## extra Pt atom in fluorosilicate glass (SiOF) with 7% F, q = +2, average of the lowest-energy sites of the cells
r2SCAN meta-GGA results
remark: the glass is a bond-switching model
QTAIM charge of Pt: 0.97 e
total spin moment M_tot: 0.0 Bohr magnetons

## Pt(111) (clean surface), surface Pt atom (bonded to 9 Pt, and to C of the adsorbate; 0.2 Å above the adsorbate-free surface's top heavy atom; one of 2 alike) beside reacted GaEt3 (split into C2H5Ga (on Pt) and 2 × C2H5 (on Pt)), coverage 0.94 × 10¹⁴ cm⁻²
r2SCAN on r2SCAN+rVV10 geometries results
remark: other products may be lower
Bader atomic charge q(Pt) in the electronic ground state: 0.06 e
QTAIM charge of Pt in the presence of the core hole, including the hole's charge: 0.09 e